Computed values

HSE06 run on CsKNaLuF6 (I-4) finished: calculated band gap = 8.58 eV
MACE-MPA-0 (machine-learned potential) run on RbBeAs (P-6m2) finished: elastic constant C44 = 17.53 GPa, Poisson's ratio (Hill average) = 0.235, longitudinal speed of sound in a polycrystal = 4.627 km/s, transverse speed of sound in a polycrystal = 2.722 km/s, elastic Debye temperature = 306.6 K